DFT results

Formula & Space group & Case & Functional & Remark & Result & expt. \\
\hline
GdCu2I5 & I4/m & - & r2SCAN+rVV10 & - & calculated band gap 1.30 eV & - \\
monoclinic KGaSnSe$_4$ & P2 & - & DFT-r2SCAN & - & magnetic moment 0.00 μB per atom & - \\
Sc4Ni5Ga3 & Pm & - & DFT-PBE & - & shear modulus 32.4 GPa; Young's modulus 89 GPa & - \\
C15 TmIr$_2$ & - & - & DFT-PBE & 4f moments left out & magnetic moment 0.00 μB per atom & saturation moment per atom 0.973 μB (cubic Laves) \\
BaPbTi2O6 & Pmm2 & - & DFT-r2SCAN & - & volume 13.0 Å³ per atom & - \\
tetragonal PrSiB$_3$ & I-4m2 & ISPIN = 1 & DFT-PBE & - & shear modulus 84 GPa; Young's modulus 209 GPa & - \\
CsK2VS4 & P-4 & - & r2SCAN+rVV10 & - & mass that the first step gives off as S 8.2 % & - \\
Zr5Pb3 & P63/mcm & - & DFT-PBE & - & magnetic moment 0.00 μB per atom & - \\
Si16Sb8As30Te9 & P-3 & - & DFT-HSE06 & - & calculated least direct gap 0.63 eV & - \\
cubic FeCoNiSi & F-43m & - & DFT-r2SCAN & - & density 7.58 g/cm³; energy above competing phases 117 meV/atom; cohesive energy 4.98 eV/atom; states at Fermi level 0.40 per eV per atom & - \\
Gd2TeS2 & Immm & - & DFT-r2SCAN & - & formation energy -2.12 eV per atom & - \\
orthorhombic KCdSbTe$_2$S & Cmc2$_1$ & - & DFT-r2SCAN & - & magnetic moment 0.00 μB per atom & - \\
orthorhombic LiCuF$_4$ & Cmc2$_1$ & - & DFT-r2SCAN & - & formation energy -2.13 eV per atom & - \\
orthorhombic MnFeNiH$_3$ & Cmmm & - & DFT-r2SCAN & - & volume 7.0 Å³ per atom & - \\
cubic Tl$_2$CuMoF$_6$ & Fm-3m & - & DFT-HSE06 & - & calculated band gap 2.47 eV & - \\
V2GaB & Cmcm & - & DFT-r2SCAN & - & volume 11.5 Å³ per atom & - \\
orthorhombic Li$_2$MgTiO$_4$ & Pmn2$_1$ & - & DFT-r2SCAN & - & density 2.82 g/cm³; cohesive energy 5.46 eV/atom & - \\
Li2Be3GeN4 & R3m & - & DFT-r2SCAN & - & density 3.18 g/cm³; energy above competing phases 124 meV/atom; cohesive energy 4.54 eV/atom & - \\
monoclinic Y$_3$RhTe$_4$ & Cc & - & r2SCAN+rVV10 & - & shear modulus 35 GPa; Young's modulus 89 GPa & - \\
trigonal VRuP$_2$ & P-3m1 & - & DFT-r2SCAN & - & volume 13.9 Å³ per atom & - \\
rhombohedral Ba$_2$SrV$_2$O$_8$ & R3m & - & r2SCAN+rVV10 & - & volume 15.0 Å³ per atom & - \\
orthorhombic sodium perrhenate & Cmcm & - & DFT-r2SCAN & - & magnetic moment 0.00 μB per atom & - \\
tetragonal LiMn$_2$AsS & P4mm & - & DFT-r2SCAN & - & largest atomic moment 3.82 μB; magnetisation 0.00 T; lead of parallel spins over the best other order -521 meV per magnetic atom & - \\
monoclinic KCrMoF$_7$ & Cm & - & r2SCAN+U & - & largest atomic moment 2.30 μB; magnetisation 0.00 T; lead of parallel spins over the best other order -28 meV per magnetic atom & - \\
hexagonal TiNiAs & P-62m & ISPIN = 1 & DFT-r2SCAN & - & volume 13.7 Å³ per atom & - \\
Heusler ScPt$_2$Al & - & - & DFT-PBE & - & density 11.74 g/cm³; energy above competing phases 18 meV/atom; cohesive energy 5.77 eV/atom; states at Fermi level 0.46 per eV per atom & - \\
monoclinic Sr$_2$CoMnO$_5$ & Cm & - & DFT-r2SCAN & - & calculated least direct gap 0.92 eV & - \\
triclinic PtRuF$_8$ & P-1 & - & DFT-r2SCAN & - & magnetic moment 0.00 μB per atom & - \\
rhombohedral VSiN$_2$ & R-3m & - & DFT-r2SCAN & - & largest atomic moment 1.82 μB; magnetisation 0.00 T; lead of parallel spins over the best other order -443 meV per magnetic atom & - \\
NaHSe & Ama2 & - & DFT-r2SCAN & - & magnetic moment 0.00 μB per atom & - \\
trigonal Li$_2$SnSe$_2$ & P-3m1 & - & HSEsol & - & volume 21.5 Å³ per atom & - \\
triclinic RbIn$_2$NbSe$_6$ & P1 & - & r2SCAN+rVV10 & - & formation energy -0.84 eV per atom & - \\